Computed values

1. dangling bond on an As atom bonded to one Al, one Ga and one In, near the interface of Al₂O₃ with As-terminated In₀.₅Ga₀.₅As(001), depth 0.8 Å in In₀.₅Ga₀.₅As from interface 2, between its lower As-terminated (001) face and Al₂O₃: HSE (remark: one site in one model; the defect moves or rebonds away from this site; this method failed its lab check on Si and SiC) ε(+1/-1) − E_VBM, In₀.₅Ga₀.₅As 0.44 eV